Computed values

* In3ICl2 (C2/m): an optimally tuned hybrid with spin-orbit coupling theoretical band gap 1.76 eV
* NaLi3(BF4)4 (P2/m): r²SCAN, of the electrons alone, at long wavelengths refractive index 1.339, birefringence 0.001
* Li2Sn3 (P4/mbm): r2SCAN energy of formation -0.19 eV per atom
* TlB6 (Pm-3m): r2SCAN density 5.86 g/cm³, energy above competing phases 246 meV/atom, cohesive energy 5.36 eV/atom, states at Fermi level 0.41 per eV per atom
* HfNbTe (P4/nmm): optB88-vdW net moment 0.00 μB per atom
* Ga2O3 (Cc): r²SCAN, of the electrons alone, at long wavelengths refractive index 1.968, birefringence 0.031 [lab value: Ga2O3 (β, C2/m): refractive index 1.9 (approximate, near infrared)]
* AgCdAl8 (P3m1): PBEsol volume 16.7 Å³ per atom
* Cs2SnO3 (Cmcm): r2SCAN volume 21.4 Å³ per atom
* GeSe (germanium selenide) (Cmcm): r²SCAN, of the electrons alone, at long wavelengths birefringence 2.797, refractive index 5.170 [lab value: GeSe (Pnma): refractive index 4.25 (at 589 nm)]
* Rb6CdBr8F32 (P422): r²SCAN+rVV10 energy above competing phases 19 meV/atom
* CaNbVO6 (P1): r2SCAN electronic permittivity 4.40
* BaCdC4 (Fmmm): PBEsol volume 17.2 Å³ per atom
* Tl3BiBr6 (P42/m): r²SCAN+rVV10 lowest optical vibration -18 cm⁻¹, top vibration frequency 168 cm⁻¹
* MgTiRhGa (F-43m): HSE06 theoretical least direct gap 1.84 eV
* Na2ZnBr4 (Pc): r²SCAN+rVV10 density 3.43 g/cm³, cohesive energy 2.81 eV/atom
* PbSnSe2 (R-3m): r²SCAN+rVV10 net moment 0.00 μB per atom
* MgPt5Si (P4/mmm): r2SCAN resistivity at 300 K of a square wire 8 nm wide in r2SCAN 21.5 μΩ cm
* Cs2Rb2MoO5 (C2): r2SCAN static permittivity 9.2
* ZrTe5 (zirconium pentatelluride) (Cmcm): r²SCAN+rVV10 width of the hyperbolic range of photon energy 0.00 eV, chroma C* 9, lightness L* 70, redness a* 6, yellowness b* 7, share of sunlight that a flat surface absorbs 53 %
* NiBi6Br (Cm): r²SCAN+rVV10, from the Fermi surface mean plasma frequency 2.23 eV
* Li2Si3O7 (Cmc21): r²SCAN+rVV10 lowest optical vibration at Γ 81 cm⁻¹, highest vibration at Γ, with the longitudinal shift 1282 cm⁻¹
* Hg2SbF6 (C2/m): r²SCAN+D4 energy of formation -2.04 eV per atom
* CaNi2Al3 (P6/mmm): r²SCAN+rVV10 volume 16.0 Å³ per atom
* CeCu2P2 (P-3m1), temperature: 600, doping: 21: a constant relaxation time in r²SCAN with spin-orbit coupling Seebeck coefficient with 10²¹ electrons per cm³ at 600 K from the bands alone -213 μV/K, Seebeck coefficient with 10²¹ holes per cm³ at 600 K from the bands alone 215 μV/K